Q: What does r2SCAN+rVV10 give for the band of the symmetric B-O stretch of OH bonded to B (mixed with the Si-O stretch of O bonded to B and Si; motion of the slab's own bonds; one mode per cell) at the reacting site before the step B-O-H* + Hf(NMe2)4 → B-O-Hf(NMe2)3* + HNMe2 (earlier: BCl3 binds at O-H and loses Cl as HCl, then H2O replaces the grafted group's Cl with OH, releasing HCl (twice)) on alpha-cristobalite SiO2 (101) surface carrying 4.9 × 10¹⁴ single silanols/cm² (1.6 nm² cell)?
A: The mean length of the stretching bonds is 1.371 Å and the Cartesian force constant between the bond's two atoms (along the bond) is 28.6 eV/Å².